r2SCAN meta-GGA gives tetragonal URuSb2 (P4/nmm, No. 129) an E_form of -0.52 eV per atom.